Simulation summary

neutral 180° wall between polar domains in SnS-structured monolayer SnGeS2 (top Ge–S, bottom Sn–S), started on a row with a lower metal, two walls per 6 cells by PBEsol (remark: not checked against measurements; the wall may be at a saddle, and functionals differ widely) => wall energy (negative if stripes are preferred) 42.92 meV/Å, peak polar displacement between the walls as a share of the uniform layer's 0.98
an uncharged 180° domain wall in an NbOI2-type monolayer of NbOCl2, at +4% strain along the metal-oxygen chain axis with the other axis held, started between two pairs of chains, two walls per 4 cells by LDA (remark: not checked against measurements; the wall may be at a saddle, and functionals differ widely) => wall energy (negative if stripes are preferred) 0.80 meV/Å, wall width (from the steepest gradient between rows) 3.7 Å, peak polar displacement between the walls as a share of the uniform layer's 1